First-principles data

Task: estimate the DFT (r2SCAN) result for an In atom (bonded to 4 O and 1 H; to 5 O without the defect; 1.86 Å from the defect) at interstitial H (charge -1; as H on metal; nearest metals Zn at 1.7 Å, In at 1.9 Å, Zn at 3.0 Å, Ga at 3.3 Å and Ga at 3.5 Å) in amorphous InGaZnO4 of low density (5.53 g/cm³) (remark: such values missed their lab check, which had only other elements; a learned potential made the glass; usually not the lowest form at this charge).
Answer: QCC C_Q for In-115 146 MHz and electric-field-gradient (EFG) asymmetry η 0.42

Q: What does rev-vdW-DF2 give for CH3NC(CH3)NCH2(a) → CH3NC(CH3)NCH(a) + H(a) on the Ru(10-15) facet (remark: not checked against measurements)?
A: The ΔE_rxn (species adsorbed separately) is -0.06 eV.

Task: estimate the transition-state theory on rev-vdW-DF2//r²SCAN+rVV10 result for the reaction [C2H2N3]* + Ru(tmm)(CO)3 → [C2H2N3]Ru(tmm)(CO)2* + CO (Ru(tmm)(CO)3 = tricarbonyl(trimethylenemethane)ruthenium) at a full inhibitor layer of 1,2,4-triazole (bound by triazole + NH2* → C2H2N3* + NH3; 3.4 per nm²), less one molecule per cell, on amorphous Si3N4, surface groups: 4.3 NH2/nm² + 4.3 NH/nm² (1.16 nm² supercell, gas pressure 10 Pa) (remark: not checked against measurements; from a constrained structure, not a true saddle; its edge-sharing tetrahedra may be unusually reactive; one patch of a glass that a learned potential made; the slab has a lower form; with estimated vibrations).
Answer: Arrhenius activation energy of the reaction from the adsorbed state at 250 °C 1.04 eV, log10 k_fwd (k_fwd in s⁻¹, adsorbed reactant) at 250 °C 3.4, log10(k_rev/s⁻¹) at 250 °C 11.6 and log10 of the reaction probability at 250 °C -8.5

Q: What does optB88-vdW//rev-vdW-DF2 give for *SiBrN(CH3)2 → *N(CH3)2 + *SiBr on the Si-terminated (112) facet of tetragonal-phase MoSi2 (remark: the same calculation in rev-vdW-DF2 missed its lab check)?
A: The activation energy (Ea) relative to the adsorbed reactant state is 0.14 eV.

Q: What does r²SCAN with semicore states give for a Zn atom (bonded to 4 O at 1.90 to 2.00 Å) in amorphous 1:3:2 indium-gallium-zinc oxide (undefected host, quenched structure no. 3) (remark: such values missed their lab check; a learned potential made the glass)?
A: The ⁶⁷Zn C_Q is 18.6 MHz.

Q: What does r²SCAN+rVV10 give for a shorted capacitor of polar (Pca21) Hf0.5Zr0.5O2 (001) between Ti-ended TiN(111) electrodes (8 cation planes thick, ordered alloy, rock-salt TiN strained to fit the film, abrupt single-domain model, polarization counted from cubic fluorite, polarized from bottom to top, with one O vacancy between cation planes 6 and 7 from the bottom, on a site that is fourfold in the bulk, one per 79 Å², neutral cell, planes counted from the interface that the polarization points away from) (remark: not checked against measurements; the film became distorted at an interface)?
A: The layer-resolved defect-induced band shift vs. EF (cation layer 1) is -0.01 eV, the layer-resolved defect-induced band shift vs. EF (cation layer 2) is -0.01 eV, the layer-resolved defect-induced band shift vs. EF (cation layer 3) is -0.01 eV, the layer-resolved defect-induced band shift vs. EF (cation layer 4) is 0.00 eV, the layer-resolved defect-induced band shift vs. EF (cation layer 5) is 0.00 eV and the layer-resolved defect-induced band shift vs. EF (cation layer 6) is 0.07 eV.

Task: estimate the r²SCAN+rVV10 result for the band of the O-H stretch of hydrogen-bonded OH bonded to two Hf (one mode per cell) at the reacting site before the step O-H* + ZnEt2 → O-ZnEt* + C2H6 on hydroxylated monoclinic HfO2(-111), with 2.3 terminal OH and 2.3 bridging OH per nm² (1.3 nm² cell) (remark: such values missed their lab check in r2SCAN+rVV10; rough for a hydrogen-bonded group).
Answer: band position with Morse anharmonic correction 2813 cm^-1

Task: estimate the transition-state theory on HSE06-D3(BJ)//r²SCAN+rVV10 result for the reaction O-[C5H13O2Si]* + Hf(NMe2)4 → O-Hf(NMe2)3* + [C5H13O2Si]NMe2 (Hf(NMe2)4 = tetrakis(dimethylamido)hafnium) at a full inhibitor layer of trimethoxy(propyl)silane (bound by Si(nPr)(OMe)3 + H* → SiC5H13O2* + CH4O; 2.0 per nm²) on amorphous WO3, OH coverage 4.1 nm⁻² (native WOx model) (1.46 nm² supercell, gas pressure 10 Pa) (remark: not checked against measurements; from a constrained structure, not a true saddle; its electronic state is in doubt; one patch of a glass that a learned potential made; with estimated vibrations).
Answer: log10 k_fwd (k_fwd in s⁻¹, adsorbed reactant) at 250 °C -10.5

Task: estimate the r²SCAN+rVV10 result for a surface Si atom (bonded to 3 O, and to C of the adsorbate; 1.4 Å below the adsorbate-free surface's top heavy atom) beside reacted AlMe2Cl (split into CH3AlCl (on O) and CH3 (on Si)) on SiO2 (amorphous, dried, strained and exposed Si, free OH: 1.4/nm²) (adsorbed at a surface density of 0.69 × 10¹⁴ per cm²) (remark: one small patch, and a learned potential made the glass; the surface is metastable, as it has a lower form; other products may be lower).
Answer: shortest Si-O bond distance 1.62 Å, longest Si–O bond 1.65 Å and silicon–carbon bond distance to the adsorbate 1.84 Å

Task: estimate the ωB97M-V//ωB97X-D3(BJ) result for the gas-phase ion-pair formation e⁻ + ZrCp(OH)3 → ZrCp(OH)2⁺ + OH⁻ + e⁻ (remark: not checked against measurements).
Answer: Eth (thermochemical, 0 K) 9.24 eV

Q: What does rev-vdW-DF2 give for the reaction Ti(CH3)2Cp2* → Ti(cyclo[CCHCHCHCH])(CH3)2(Cp)* + H* on Al-terminated Al3Ti(110) precovered with 2.7 CH3CH(CH2)CH3 per nm² (surface cell area 1.87 nm²) (remark: this method missed its lab check on clean surfaces' barriers; the program warned about an electronic state; an adsorbed state may be short-lived; it may split as it lands; the barrier may be too high, as the path starts above the reactants' lowest state)?
A: The activation energy (Ea) relative to the adsorbed reactant state is 1.68 eV.

Q: What does r²SCAN on r²SCAN+rVV10 geometries give for a C atom (in a molecule with no bond to the surface; bonded to 3 H and C) of intact adsorbed EtOH on hydroxylated α-Al2O3(0001) surface with 15.3 bridging OH groups per nm² (adsorbed at a surface density of 0.73 × 10¹⁴ per cm²)?
A: The Bader effective charge of carbon in the ground state is -0.04 e, the Bader atomic charge q(C) in the core-hole final state, hole charge counted is -1.11 e and the Bader electrons gained by the adsorbate upon core-hole creation (overestimates the charge transfer) is 0.07.